* β-Si3N4 (P63/m), Cr on Si's site, charge 0, spin 1, about Cs symmetry, nucleus: Cr with 4 N at 1.79 to 1.84 Å, part of the defect and with the most spin: r²SCAN on HSE06 geometries (remark: not checked against measurements) ⁵³Cr quadrupolar coupling constant CQ 7.08 MHz